compound; system; theory; remark; result
Si-O scission by HF with H3PO4 (aqueous, SiO2 modeled as the cluster Si(OSiH3)3-OH); 3 further explicit waters, etchant at 1 mol/L, its parts already together, associative path; ωB97M-V/SMD//B3LYP-D4; this method missed its lab check; Gibbs energy of the product complex relative to the separated reactants (25 °C) 21.9 kJ/mol
Si(100)-(2×1), with one NH2 and one H on each dimer, and every NH2 on the same side of the row; "band of the Si-N stretch of NH bonded to Mo and Si (mixed with the Mo-N stretch of NH bonded to Mo and Si; motion of the slab's own bonds; one mode per cell) at the reacting site after the step N-H* + MoO2Cl2 → N-MoO2Cl* + HCl, 1.2 nm² cell"; rev-vdW-DF2; the product may have lower forms; mean length of the stretching bonds 1.786 Å
W(001)/o-Hf0.5Zr0.5O2/W(001) heterostructure with excess O at an areal density of 6.0 nm⁻²; model's 7 W atoms bonded to seven W and two O in the electrode in a stack; PBEsol on r2SCAN geometries; "atoms' shifts narrowly missed their lab check; one small model of the interface; the stack has a lower, rebuilt form"; "mean initial-state W 4f binding-energy shift (relative to the mean line inside the electrode) 0.57 eV; lowest initial-state W 4f binding-energy shift (relative to the mean line inside the electrode) 0.23 eV; highest initial-state W 4f binding-energy shift (relative to the mean line inside the electrode) 0.79 eV"
oxygen vacancy with incorporated fluorine near the interface between amorphous HfO2 and the amorphous In3GaZn2O8 beneath it; 5.1 Å into the amorphous HfO2 from interface 1; r2SCAN; "one site in one model; the defect moves or rebonds away from this site; a lower structure may be missing; not checked against measurements"; "binding energy (positive if bound) relative to interstitial F 5.7 Å into the amorphous HfO2 (Fermi level at the VBM of amorphous In3GaZn2O8) 1.20 eV; binding energy (positive if bound) relative to interstitial F 5.7 Å into the amorphous HfO2 (Fermi level at mid-gap of amorphous In3GaZn2O8) 1.20 eV; binding energy (positive if bound) relative to interstitial F 5.7 Å into the amorphous HfO2 (Fermi level at the CBM of amorphous In3GaZn2O8) 1.20 eV"
amorphous In-Ga-Zn oxide (In:Ga:Zn = 2:1:1); "O atom (bonded to 3 In; 3.22 Å from the defect) at interstitial H (charge -1; as a hydroxyl; nearest metals In at 2.5 Å, In at 2.7 Å, Zn at 2.7 Å, In at 2.8 Å and Ga at 3.0 Å)"; r2SCAN; "such values missed their lab check; a learned potential made the glass; metals trap two of the electrons, and in HSE06 such forms are almost never as stable as charge +1; includes a lasting rearrangement of the glass"; "quadrupole coupling C_Q of ¹⁷O 5.25 MHz; field-gradient asymmetry η 0.68"
C54 TiSi2; vacancy-ruthenium pair (V_{Ti}–Ru_{Ti}), in the lowest form on its migration path; RPBE; "a rival form or path lies close; not checked against measurements"; "lowest principal value of the elastic dipole (positive if it expands the crystal) -11.7 eV; middle principal value of the elastic dipole (positive if it expands the crystal) -8.6 eV; highest principal value of the elastic dipole (positive if it expands the crystal) -5.1 eV"
the gas-phase ligand exchange TaI5 + Al(CH3)2Cl → TaClI4 + Al(CH3)2I; -; ωB97X-D3(BJ); -; "reaction entropy at 298 K and 1 bar 9.9 J/(mol K); zero-point contribution to the reaction enthalpy 0.4 kJ/mol"
e + GaFI → F + GaI+ + 2e (dissociative ionization, gas phase); -; B2GP-PLYP-D3(BJ)//ωB97X-D3(BJ); not checked against measurements; thermochemical threshold energy at 0 K 12.29 eV